Calculated properties

Crystal; Case; Method; Remark; Result
amorphous oxide with a metal composition of In:Ga:Zn = 1:4:1; "Ga atom (bonded to 4 O and 1 H; to 4 O without the defect; 1.68 Å from the defect) at an O vacancy holding one H (charge +1; as H on metal; the missing O was bonded to 2 Ga and 1 Zn; nearest metals Zn at 1.6 Å, Ga at 1.7 Å, Ga at 3.1 Å, Ga at 3.1 Å and Ga at 3.3 Å)"; LAK on r2SCAN geometries; "such values missed their lab check; a learned potential made the glass"; nuclear quadrupole coupling constant C_Q of ⁷¹Ga 11.4 MHz
Ga2O3 in the amorphous state; Ga atom (bonded to 4 O at 1.83 to 1.92 Å), pristine structure from quench run 7; DFT-r2SCAN; "such values missed their lab check; a learned potential made the glass"; "nuclear quadrupole coupling constant C_Q of ⁷¹Ga 27.7 MHz; electric field gradient asymmetry parameter 0.33"
amorphous Ga-Zn-O with Ga:Zn = 5:1; "Ga atom (bonded to 4 O; 2.47 Å from the defect) at interstitial H (charge -1; as a hydroxyl; nearest metals Ga at 2.5 Å, Zn at 2.5 Å, Ga at 2.6 Å, Ga at 2.7 Å and Ga at 2.9 Å)"; LAK on r2SCAN geometries; "such values missed their lab check; a learned potential made the glass; metals trap two of the electrons"; nuclear quadrupole coupling constant C_Q of ⁷¹Ga -26.5 MHz
amorphous In-Ga-O with In:Ga = 1:5; "Ga atom (bonded to 5 O; 3.57 Å from the defect) at an O vacancy (charge +2; the missing O was bonded to 1 In and 2 Ga; nearest metals Ga at 2.5 Å, In at 2.7 Å, In at 3.4 Å, Ga at 3.6 Å and Ga at 3.7 Å)"; DFT-r2SCAN; "such values missed their lab check; a learned potential made the glass; includes a lasting rearrangement of the glass"; "nuclear quadrupole coupling constant C_Q of ⁷¹Ga 11.1 MHz; electric field gradient asymmetry parameter 0.52"